Computed values

With r2SCAN+rVV10, we obtain for orthorhombic Sc2CF2 (space group Pmmn) a volume per atom of 12.9 Å3/atom.
Calculations on hexagonal MoLi3Br6 (space group P-62m) with DFT-r2SCAN yield a computed direct band gap of 2.43 eV.